DFT results

Compound & System & Functional & Bader charge on Ir in the ground state [e] & Bader charge of Ir with the core hole (hole charge included) [e] & Range of initial-state Ir 4f7/2 core-level shifts among like atoms (max − min) [eV] \\
\hline
bare (111)-oriented iridium surface & surface Ir atom (bonded to 9 Ir, and to O of the adsorbate; level with the adsorbate-free surface's top heavy atom; one of 3 alike) beside intact adsorbed Ir(acac)3, coverage 0.63 per nm² & r2SCAN on r2SCAN+rVV10 geometries & 0.20 & 0.02 & 0.17 \\